First-principles data

Q: What does r2SCAN+rVV10 give for Au2Te6U (space group No. 129)?
A: The density is 9.18 g/cm3, the energy relative to the most stable decomposition products is 117 meV/atom, the E_coh is 3.47 eV atom⁻¹ and the DOS(E_F) is 0.54 per eV per atom.

Task: estimate the r2SCAN+rVV10 result for GeLaO6P (space group No. 14).
Answer: density 5.12 g/cm3, energy relative to the most stable decomposition products 171 meV/atom and E_coh 5.91 eV atom⁻¹

Q: What does r2SCAN+rVV10 give for P2Ru2S (space group No. 4)?
A: The density is 6.81 g/cm3, the energy relative to the most stable decomposition products is 40 meV/atom, the E_coh is 5.40 eV atom⁻¹ and the DOS(E_F) is 0.10 per eV per atom.

Task: estimate the r2SCAN meta-GGA result for AlBCu4 (space group No. 39) (non-spin-polarized).
Answer: density 6.81 g/cm3, E_coh 4.11 eV atom⁻¹ and DOS(E_F) 0.284 per eV per atom

Q: What does r2SCAN meta-GGA give for Cu3MgO6Rh2 (space group No. 12)?
A: The density is 6.25 g/cm3, the energy relative to the most stable decomposition products is -4 meV/atom, the E_coh is 4.61 eV atom⁻¹ and the DOS(E_F) is 0.52 per eV per atom.

Q: What does r2SCAN meta-GGA give for Fe2Mn (space group No. 139)?
A: The density is 7.53 g/cm3, the energy relative to the most stable decomposition products is 101 meV/atom, the E_coh is 4.09 eV atom⁻¹ and the DOS(E_F) is 0.58 per eV per atom.

Q: What does r2SCAN meta-GGA give for BaY2TiO6 (space group P42/n)?
A: The density is 5.61 g/cm3, the energy relative to the most stable decomposition products is 116 meV/atom and the E_coh is 6.72 eV atom⁻¹.

Task: estimate the r2SCAN+rVV10 result for GdN4NbSi (space group No. 33).
Answer: density 6.05 g/cm3, energy relative to the most stable decomposition products 107 meV/atom and E_coh 6.40 eV atom⁻¹

Q: What does r2SCAN+rVV10 give for CuF4Sc2Te2 (space group No. 107)?
A: The density is 4.34 g/cm3, the energy relative to the most stable decomposition products is 76 meV/atom, the E_coh is 5.09 eV atom⁻¹ and the DOS(E_F) is 0.24 per eV per atom.

Q: What does r2SCAN+U give for LaO6V3 (space group No. 77)?
A: The density is 5.78 g/cm3 and the energy relative to the most stable decomposition products is 63 meV/atom.

Task: estimate the r2SCAN meta-GGA result for AgAl2CuO4 (space group No. 187).
Answer: density 5.74 g/cm3, energy relative to the most stable decomposition products 27 meV/atom and E_coh 5.40 eV atom⁻¹

Task: estimate the GGA-PBEsol result for BaSn2 (space group P-3m1).
Answer: density 6.04 g/cm3, energy relative to the most stable decomposition products 1 meV/atom and DOS(E_F) 0.09 per eV per atom